Computed values

Crystal; Symmetry; Case; Method; Remark; Result; experiment
(010) monoclinic In₃Pd₇ surface; C2/m; 8.2 Å film; r2SCAN+SOC; -; electronic density of states near the Fermi level (within about 0.2 eV) 0.394 states/eV per atom; -
monoclinic S₂Se₂TaW; Cm; two-dimensional structure, 1 layer; optB88-vdW; -; electronic density of states near the Fermi level (within about 0.2 eV) 0.488 states/eV per atom; -
trigonal AlGa₆InN₈; P3m1; neutral N-site vacancy (VN) (site 7 of 8), 48-atom cell; r2SCAN; doubtful: the moment doesn't fit the electron count, so bands are partly filled on this k-mesh; "total spin magnetic moment of the cell 0.520 μ_B; maximum local spin moment 0.034 μ_B"; -
monoclinic Cd₂MgO₇Zn₄; Cm; neutral O self-interstitial (Oᵢ), 42-atom cell, from the pure elements; MACE-MPA-0 (machine-learned potential); doubtful; energy of formation 0.91 eV; -
(001) monoclinic F₈Ni₂Pt surface; C2/m; 8.3 Å film; r2SCAN; not the ground state; E_vac − E_CBM 5.56 eV; -
(001) monoclinic O₄SbSc surface; P2₁/c; 7.9 Å film; SCAN+rVV10; -; ionization potential (IP) 7.07 eV; -
NbNi2; Fd-3m; Hf substituting for Nb, 1 in 8; r2SCAN; -; "electronic density of states near the Fermi level (within about 0.4 eV) 0.966 states/eV per atom; electron spin polarization in an energy window around EF 6.82 %; maximum local spin moment 0.604 μ_B"; -
LiI; Fm-3m; (110) surface, 8.4 Å film; r2SCAN+rVV10; -; ionization potential (IP) 6.17 eV; LiI (Fm-3m): ionisation energy 7.3 eV (photoemission threshold)
La3Ni8Sn; Cm; neutral Ni vacancy (site 1 of 4), 36-atom cell; r2SCAN; -; electronic density of states near the Fermi level (within about 0.4 eV) 0.684 states/eV per atom; -
NiAs-type aluminum phosphide; P6₃/mmc; substitutional Rh on the Al site (RhAl), 1 in 24; r2SCAN-L; -; electronic density of states near the Fermi level (within about 0.4 eV) 0.149 states/eV per atom; -
B2 VRu; Pm-3m; Fe substituting for V, 25% Fe; HSE06; -; "electronic density of states near the Fermi level (within about 0.4 eV) 0.392 states/eV per atom; electron spin polarization in an energy window around EF 59.08 %; total spin magnetic moment of the cell 6.857 μ_B; maximum local spin moment 3.746 μ_B"; -
hexagonal InNi₃; P6₃/mmc; substitutional vanadium on the Ni site, 1 in 18; MACE-MPA-0 (machine-learned potential); -; ΔE_sub -0.01 eV; -